rev-vdW-DF2//r²SCAN+rVV10 predicts that the etch step Cl2(g) → Cl (on 1 O) + Cl (on 1 Sn) (Cl2 breaking its Cl-Cl bond) on clean rutile SnO2(110) surface (computational cell spanning 1.29 nm² in the surface plane) (remark: not checked against measurements; sensitive to the slab's thickness) has an adsorption energy ΔE_ads of the unreacted species (more negative = more strongly bound) of -0.80 eV and a reaction energy from separated reactants to product of -1.13 eV.

r²SCAN + Boltzmann transport with a constant mean free path gives calcium indium nitride (Ca4In2N) (I41/amd) (relaxed using the r2SCAN functional) (remark: not checked against measurements) an orbital magnetoresistance with the field perpendicular to the current (three-axis average, field × mean free path = 100 T nm) of 1.9 %, an orbital magnetoresistance with the field perpendicular to the current (three-axis average, field × mean free path = 1000 T nm) of 45 %, a longitudinal orbital MR (three-axis average, field × mean free path = 100 T nm) of 0.19 % and a longitudinal orbital MR (three-axis average, field × mean free path = 1000 T nm) of 1.3 %.

r2SCAN meta-GGA predicts that C at the asymmetric 82° grain boundary (-1 3 -2)/(-1 0 1) in C54 TiSi2 (lowest arrangement found, 4.97 solute atoms per nm², with a the shortest axis and c the longest) (remark: not checked against measurements) has a mean energy of segregation per solute atom from its most stable position in bulk TiSi2 (negative if exothermic) of -1.39 eV.

HSE06 hybrid DFT predicts that calcium on the aluminum site in alpha-alumina (R-3c) (most favourable atomic arrangement for each defect charge) (remark: the supercell may bias an open shell's anisotropy; not checked against measurements) has a (+1/0) charge transition level above the VBM at -1.5% hydrostatic volume change of 0.626 eV, a (+1/0) charge transition level above the VBM at +1.5% hydrostatic volume change of 0.665 eV, a defect level E(+1/0) − Ev, (001) biaxial strain of -2% of 0.633 eV, a defect level E(+1/0) − Ev, (001) biaxial strain of +2% of 0.457 eV, a (+1/0) charge transition level above the VBM at -1% strain under uniaxial stress along [100], most favorable defect orientation of 0.655 eV and a (+1/0) charge transition level above the VBM at +1% strain under uniaxial stress along [100], most favorable defect orientation of 0.597 eV.

r²SCAN+rVV10 predicts that the reaction Si-OH + HF → Si-F + H2O of one molecule with one Si-OH bond in a-SiO2 with OH:Si = 1:6 (Si36O75H6 cell) (one site selected for low TS energy, d(Si–O) = 1.62 Å, ∠Si–O–H = 118°, attacked Si with 4 O neighbors, leaving O with 1 H and 1 Si) (remark: barely checked against measurements; the glass is a bond-switching model; probably about 0.2 eV too low, to judge by coupled cluster on molecules; the highest of 2 saddles) has an energy of the transition state with respect to the separated reactants (free molecule and glass) of 0.30 eV and an activation energy Ea from the lowest-energy pre-reaction state at the bond of 0.93 eV.

r²SCAN+rVV10 predicts that an adsorbed W monomer on C-modified Ru(0001) (¼ ML C) (remark: the added element's arrangement is assumed) has a nearest-neighbour distance to C at the saddle point for the most facile hop of 2.01 Å, a zTS − z_top(clean) for the lowest-barrier hop of 0.80 Å, a Bader charge at the transition state for the most favourable hop of 0.84 e and an abs(μ_spin) on the adatom (Hirshfeld, easiest-hop saddle) of 0.00 μB.

r2SCAN meta-GGA gives monoclinic (P21/c) HfO2 with Ni on 6.25% of the cation sites and compensating vacancies on 3.12% of the O sites (stress-free, one quasi-random Hf30Ni2O62 cell) (remark: not checked against measurements) a relative energy (polar Pca2_1 phase = 0) of -62.7 meV per formula unit.

B2GP-PLYP-D3(BJ)//ωB97X-D3(BJ) predicts that the gas-phase ion-pair formation e⁻ + CMe4 → tBu⁺ + CH3⁻ + e⁻ (parent molecule: neopentane) (remark: not checked against measurements) has a thermodynamic threshold energy at 0 K of 10.32 eV.